Computed values

reaction MoOCl4(g) + 4/3 CH3OH(g) → Mo(s) + 1/3 CO2(g) + CO(g) + 4 HCl(g) + 2/3 H2O(g) | CCSD(T) with measured sublimation enthalpies | reaction enthalpy at 298 K: 0.24 eV
the reaction Ru(MeCp)2(g) + CH3CH(CH3)OH(g) → Ru(s) + CH3C(CH3)O(g) + 4 CH3CCH(g) | ωB97M(2) with measured sublimation enthalpies (remark: the same calculation in ωB97M-V missed its lab check) | reaction enthalpy at 298 K: 7.24 eV
reaction IrF6(g) + 3/2 SiHCl3(g) + 3/2 H2(g) → Ir(s) + 3/2 SiF4(g) + 9/2 HCl(g) | ωB97M(2) with measured sublimation enthalpies (remark: the same calculation in ωB97M-V missed its lab check) | reaction enthalpy at 298 K: -11.48 eV
reaction 1/2 [RhCl(PF3)2]2(g) + 1/4 N2H4(g) → Rh(s) + 2 PF3(g) + 1/4 N2(g) + HCl(g) | ωB97M-V with measured sublimation enthalpies (remark: this method missed its lab check) | reaction enthalpy at 298 K: 0.38 eV
reaction Ni(acac)2(g) + 2 SiH4(g) → NiSi2(s) + 2 CH3C(O)CHCCH2(g) + 3 H2(g) + 2 H2O(g), acac: acetylacetonate | ωB97M(2) with measured sublimation enthalpies and rev-vdW-DF2's formation energy of the solid (remark: the same calculation in ωB97M-V missed its lab check) | reaction enthalpy at 298 K: 2.26 eV